transition-state theory on r2SCAN+rVV10 (no better than guessing on published processes) predicts that the initial uptake of MoCl5 after the inhibitor diethyl disulfide (100 Pa; a full layer wherever it stays) on clean Mo(110) vs. amorphous SiO$_{2}$ with 4.1 OH/nm² (precursor at 10 Pa) (remark: this method missed its lab check on sticking probabilities; first steps on ideal surfaces, not a film's selectivity; one patch of a glass that a learned potential made; the slab has a lower form; this approach missed its lab check on selectivity; uptake on Mo(110) is rough; uptake on SiO2 may be too low) has a log10 uptake rate on Mo(110) minus log10 uptake rate on SiO$_{2}$ at 250 °C of 1.0, a log10 uptake rate on Mo(110) minus log10 uptake rate on SiO$_{2}$ at 400 °C of 1.8 and a log10 uptake rate on Mo(110) minus log10 uptake rate on SiO$_{2}$ at 550 °C of 2.2.